Calculated properties

We ran PBEsol on a scandium dopant on a titanium site (Sc_Ti) in titanium monoaluminide (P-6m2) (1 of 18 replaced) and found that its substitution energy is 0.29 eV.
We ran PBE+D3(BJ) on a sheet of NbSSe (P63mc) (4-layer) (remark: doubtful) and found that its work function is 5.87 eV.